* Cs2NaAlF6 (Fm-3m), on the lattice of Cs2NaFeF6: AM05 calculated energy gap 7.31 eV
* CrRuBa4O8 (P4/mmm, no. 123): PBE+U maximum local spin moment 2.730 μ_B
* Ge2SiN4 (Cc, no. 9): PET-OMat-S (machine-learned potential) atomic volume 11.0 Å³/atom
* SnTiSSe3 (P3m1): rev-vdW-DF2 calculated energy gap 0.00 eV